Computed values

Compound & System & Theory & Remark & Result \\
\hline
a free-standing (001) film of 6 cation layers cut from polar orthorhombic (Pca21) Hf0.5Zr0.5O2 & polar axis c, Hf and Zr in alternate planes, 1×2 cell, with 1 × (F⁻ added on the positive face and O replaced by F on the negative face) per 53 Å² cell & r²SCAN+rVV10 & not checked against measurements & ⟨dM–O⟩ for μ_4-O at the positive polar surface 2.26 Å; average Bader charge of O_4c on the P+ surface -1.37 e \\
slab model of the orthorhombic Pca21 ZrO₂ (100) surface (free-standing, 6 cation layers) & polar axis: c, surface substitution: O by NH, 1 per face, cell area: 26 Å² & r²SCAN+rVV10 & not checked against measurements & mean d(M–O_4c) at the surface 2.22 Å; mean Bader charge of 4-coordinate oxygen at the surface -1.36 e \\